Calculated properties

A Ga atom (bonded to 4 O; 3.86 Å from the defect) at an O vacancy holding one H (charge +1; as H on metal; the missing O was bonded to 1 Ga and 3 Zn; nearest metals Ga at 1.7 Å, Zn at 2.1 Å, Zn at 2.4 Å, Zn at 2.8 Å and Zn at 3.3 Å) in amorphous In-Ga-Zn oxide (In:Ga:Zn = 1:3:6) was studied in LAK on r²SCAN geometries (remark: such values missed their lab check; a learned potential made the glass), where its ⁷¹Ga quadrupole coupling constant (C_Q) equals 15.7 MHz.

Within DFT (r2SCAN), a Ga atom (bonded to 4 O; 3.63 Å from the defect) at interstitial H (charge -1; as H on metal; nearest metals Zn at 1.7 Å, Ga at 1.7 Å, Zn at 2.7 Å, Ga at 3.2 Å and Ga at 3.2 Å) in InGaZnO4 in the amorphous state (remark: such values missed their lab check; a learned potential made the glass; usually not the lowest form at this charge) is found to have a ⁷¹Ga quadrupole coupling constant (C_Q) of 21.7 MHz and a quadrupolar asymmetry parameter ηQ of 0.70.

A Ga atom (bonded to 4 O; 2.49 Å from the defect) at interstitial H (charge -1; as H on metal; nearest metals In at 1.7 Å, Ga at 2.5 Å, Ga at 2.6 Å, Zn at 3.2 Å and Ga at 3.3 Å) in a-InGaZnO (In:Ga:Zn = 2:2:1) was studied in LAK on r²SCAN geometries (remark: such values missed their lab check; a learned potential made the glass; usually not the lowest form at this charge; includes a lasting rearrangement of the glass), where its ⁷¹Ga quadrupole coupling constant (C_Q) equals 16.6 MHz.

Within LAK on r²SCAN geometries, a Ga atom (neighbours O at 1.84, 1.84 and 1.87 Å; H at 1.55 Å; nearest metal Ga at 3.11 Å; 1.55 Å from the defect) at interstitial H (charge -1; as H on metal; nearest metals Ga at 1.5 Å, In at 1.9 Å, In at 3.1 Å, Ga at 3.2 Å and Ga at 3.2 Å) in amorphous indium-gallium oxide (1:1 In:Ga) (remark: such values missed their lab check; a learned potential made the glass; usually not the lowest form at this charge) is found to have a ⁷¹Ga quadrupole coupling constant (C_Q) of -12.5 MHz and a quadrupolar asymmetry parameter ηQ of 0.88.

Within LAK on r²SCAN geometries, a Ga atom (bonded to 4 O; to 5 O without the defect; 3.67 Å from the defect) at an O vacancy holding one H (charge +1; as H on metal; the missing O was bonded to 3 Ga; nearest metals Ga at 1.7 Å, Ga at 1.9 Å, Ga at 2.1 Å, Ga at 3.3 Å and Ga at 3.4 Å) in amorphous Ga2O3 (remark: such values missed their lab check; a learned potential made the glass) is found to have a ⁷¹Ga quadrupole coupling constant (C_Q) of 17.6 MHz.

A Ga atom (bonded to 4 O; 3.59 Å from the defect) at an O vacancy holding one H (charge -1; as H on metal; the missing O was bonded to 1 Ga and 3 Zn; nearest metals Zn at 1.4 Å, Zn at 1.9 Å, Zn at 2.0 Å, Ga at 2.3 Å and Zn at 3.3 Å) in amorphous gallium-zinc oxide (1:5 Ga:Zn) was studied in HSE06 on r²SCAN geometries (remark: such values missed their lab check; a learned potential made the glass; it may ionize in a larger cell; metals trap two of the electrons, and in HSE06 such forms are almost never as stable as charge +1), where its ⁷¹Ga quadrupole coupling constant (C_Q) equals 6.2 MHz.

Within LAK on r²SCAN geometries, a Ga atom (bonded to 4 O; 3.58 Å from the defect) at interstitial H (charge -1; as H on metal; nearest metals In at 1.8 Å, Zn at 2.2 Å, Zn at 2.9 Å, Zn at 2.9 Å and Ga at 3.1 Å) in a-InGaZnO (In:Ga:Zn = 1:3:2) (remark: such values missed their lab check; a learned potential made the glass; usually not the lowest form at this charge; includes a lasting rearrangement of the glass) is found to have a ⁷¹Ga quadrupole coupling constant (C_Q) of 22.0 MHz.

Within DFT (r2SCAN), a Ga atom (bonded to 4 O; 3.92 Å from the defect) at an O vacancy holding one H (charge -1; as H on metal; the missing O was bonded to 3 Ga; nearest metals Ga at 1.6 Å, In at 1.8 Å, Ga at 2.1 Å, Ga at 3.1 Å and Ga at 3.4 Å) in amorphous indium-gallium oxide (1:5 In:Ga) (remark: such values missed their lab check; a learned potential made the glass; metals trap two of the electrons, and in HSE06 such forms are almost never as stable as charge +1) is found to have a ⁷¹Ga quadrupole coupling constant (C_Q) of 9.4 MHz and a quadrupolar asymmetry parameter ηQ of 0.83.

A Ga atom (bonded to 5 O at 1.79 to 2.34 Å) in amorphous In-Ga-Zn oxide (In:Ga:Zn = 1:2:1) (defect-free, quenched sample 2) was studied in DFT (r2SCAN) (remark: such values missed their lab check; a learned potential made the glass), where its ⁷¹Ga quadrupole coupling constant (C_Q) equals -29.6 MHz and its quadrupolar asymmetry parameter ηQ equals 0.47.

Within r²SCAN with semicore states, a Ga atom (bonded to 4 O at 1.80 to 1.90 Å) in a-InGaZnO (In:Ga:Zn = 4:1:1) (defect-free quenched configuration #4) (remark: such values missed their lab check; a learned potential made the glass) is found to have a ⁷¹Ga quadrupole coupling constant (C_Q) of -20.5 MHz.

A Ga atom (bonded to 4 O; 3.49 Å from the defect) at an O vacancy (charge +2; the missing O was bonded to 3 In and 1 Ga; nearest metals In at 2.4 Å, In at 2.4 Å, In at 2.7 Å, Ga at 3.0 Å and Ga at 3.5 Å) in amorphous indium-gallium oxide (3:1 In:Ga) was studied in DFT (r2SCAN) (remark: such values missed their lab check; a learned potential made the glass; includes a lasting rearrangement of the glass), where its ⁷¹Ga quadrupole coupling constant (C_Q) equals 17.0 MHz and its quadrupolar asymmetry parameter ηQ equals 0.60.

Within HSE06 on r²SCAN geometries, a Ga atom (bonded to 4 O; 3.92 Å from the defect) at an O vacancy (charge 0; the missing O was bonded to 3 In; nearest metals In at 1.6 Å, In at 2.0 Å, In at 2.2 Å, Ga at 3.0 Å and Zn at 3.2 Å) in a-InGaZnO (In:Ga:Zn = 4:2:3) (remark: such values missed their lab check; a learned potential made the glass) is found to have a ⁷¹Ga quadrupole coupling constant (C_Q) of 23.5 MHz.

A Ga atom (bonded to 5 O; 3.28 Å from the defect) at an O vacancy holding two H (charge 0; as two H on metals; the missing O was bonded to 3 Ga; nearest metals Ga at 1.9 Å, Ga at 2.0 Å, Ga at 2.4 Å, Ga at 3.3 Å and Ga at 3.4 Å) in amorphous gallium-zinc oxide (2:1 Ga:Zn) was studied in HSE06 on r²SCAN geometries (remark: such values missed their lab check; a learned potential made the glass), where its ⁷¹Ga quadrupole coupling constant (C_Q) equals -17.6 MHz.

Within HSE06 on r²SCAN geometries, a Ga atom (bonded to 4 O; 3.53 Å from the defect) at an O vacancy holding one H (charge +1; as H on metal; the missing O was bonded to 1 In, 1 Ga and 2 Zn; nearest metals In at 2.0 Å, Zn at 2.3 Å, Zn at 2.4 Å, Ga at 2.7 Å and Zn at 3.5 Å) in amorphous In-Ga-Zn oxide (In:Ga:Zn = 1:1:2) (remark: such values missed their lab check; a learned potential made the glass; includes a lasting rearrangement of the glass) is found to have a ⁷¹Ga quadrupole coupling constant (C_Q) of 27.0 MHz.

A Ga atom (with a share of the trapped electrons; neighbours O at 1.86, 1.88 and 1.95 Å; nearest metal Zn at 2.34 Å; 2.62 Å from the defect) at interstitial H (charge -1; as a hydroxyl; nearest metals Zn at 2.3 Å, Zn at 2.4 Å, Ga at 2.5 Å, Ga at 2.6 Å and In at 2.6 Å) in a-InGaZnO (In:Ga:Zn = 3:1:1) was studied in LAK on r²SCAN geometries (remark: such values missed their lab check; a learned potential made the glass; it may ionize in a larger cell; metals trap two of the electrons, and in HSE06 such forms are almost never as stable as charge +1), where its ⁷¹Ga quadrupole coupling constant (C_Q) equals -27.3 MHz and its quadrupolar asymmetry parameter ηQ equals 0.75.

A Ga atom (bonded to 5 O; 3.81 Å from the defect) at an O vacancy holding one H (charge -1; as H on metal; the missing O was bonded to 2 Ga and 1 Zn; nearest metals Ga at 1.2 Å, Ga at 1.8 Å, Zn at 2.5 Å, Ga at 3.3 Å and Ga at 3.3 Å) in amorphous Ga-Zn oxide (Ga:Zn = 5:1) was studied in HSE06 on r²SCAN geometries (remark: such values missed their lab check; a learned potential made the glass; metals trap two of the electrons, and in HSE06 such forms are almost never as stable as charge +1), where its ⁷¹Ga quadrupole coupling constant (C_Q) equals -18.2 MHz.

Within DFT (r2SCAN), a Ga atom (bonded to 4 O at 1.82 to 1.88 Å) (the higher in coupling of 2 such) in a-InGaZnO (In:Ga:Zn = 3:1:2) (defect-free quenched configuration #2) (remark: such values missed their lab check; a learned potential made the glass) is found to have a ⁷¹Ga quadrupole coupling constant (C_Q) of 12.7 MHz and a quadrupolar asymmetry parameter ηQ of 0.67.

A Ga atom (neighbours O at 1.82, 1.86 and 1.94 Å; H at 1.56 Å; nearest metal Ga at 3.02 Å; 1.56 Å from the defect) at an O vacancy holding one H (charge +1; as H on metal; the missing O was bonded to 3 Ga; nearest metals Ga at 1.8 Å, Ga at 2.3 Å, Ga at 2.8 Å, Ga at 3.0 Å and Ga at 3.1 Å) in a-InGaZnO (In:Ga:Zn = 1:4:1) was studied in LAK on r²SCAN geometries (remark: such values missed their lab check; a learned potential made the glass; the sign means little, as η is near 1), where its ⁷¹Ga quadrupole coupling constant (C_Q) equals -25.3 MHz and its quadrupolar asymmetry parameter ηQ equals 0.93.

Within HSE06 on r²SCAN geometries, a Ga atom (neighbours O at 1.81, 1.84 and 1.87 Å; H at 1.58 Å; nearest metal Zn at 2.93 Å; 1.58 Å from the defect) at interstitial H (charge -1; as H on metal; nearest metals Ga at 1.6 Å, Ga at 2.0 Å, Zn at 2.6 Å, Zn at 3.1 Å and In at 3.3 Å) in a-InGaZnO (In:Ga:Zn = 2:1:3) (remark: such values missed their lab check; a learned potential made the glass; usually not the lowest form at this charge) is found to have a ⁷¹Ga quadrupole coupling constant (C_Q) of 8.6 MHz and a quadrupolar asymmetry parameter ηQ of 0.55.

A Ga atom (bonded to 5 O and 1 H; to 5 O without the defect; 2.10 Å from the defect) at an O vacancy holding one H (charge -1; as H on metal; the missing O was bonded to 1 In, 2 Ga and 1 Zn; nearest metals Zn at 1.5 Å, Ga at 1.8 Å, Ga at 2.1 Å, Zn at 2.6 Å and In at 3.6 Å) in a-InGaZnO (In:Ga:Zn = 2:3:1) was studied in DFT (r2SCAN) (remark: such values missed their lab check; a learned potential made the glass; metals trap two of the electrons, and in HSE06 such forms are almost never as stable as charge +1), where its ⁷¹Ga quadrupole coupling constant (C_Q) equals 21.0 MHz and its quadrupolar asymmetry parameter ηQ equals 0.39.

A Ga atom (bonded to 4 O; 3.79 Å from the defect) at interstitial H (charge -1; as a hydroxyl; nearest metals In at 2.5 Å, Zn at 2.6 Å, Ga at 2.6 Å, In at 2.6 Å and In at 3.0 Å) in amorphous In-Ga-Zn oxide (In:Ga:Zn = 2:1:1) was studied in HSE06 on r²SCAN geometries (remark: such values missed their lab check; a learned potential made the glass; it may ionize in a larger cell; metals trap two of the electrons, and in HSE06 such forms are almost never as stable as charge +1; includes a lasting rearrangement of the glass), where its ⁷¹Ga quadrupole coupling constant (C_Q) equals 8.1 MHz.